Calculated properties

RPBE predicts that Cd(Na) (4-fold site) in Na6PbO5 (sodium lead oxide) (I4mm) (dopant: Cd, 16.7%) has a theoretical widest gap near the Fermi level of 1.149 eV and a theoretical gap between filled and empty levels of 0.000 eV.